Computed values

## dilithium cyanamide (#139)
LDA results
me*: 0.70 m_e

## α-quartz SiO2 (P3121), -1% biaxial strain in the (0001) plane
GGA-PBEsol results
me*: 0.49 m_e
expt.: SiO2 (amorphous): electron mass 0.5 m_e (film, tunnelling effective mass, thermally grown thin oxide, Fowler-Nordheim tunnelling)

## zinc-blende beryllium monosulfide
r²SCAN results
me*: 0.36 m_e

## zinc-blende AlP (F-43m), +0.5% biaxial strain in the (001) plane
revPBE+D3 results
remark: doubtful: the result may have an error that comes from the set-up or the analysis
me*: 0.34 m_e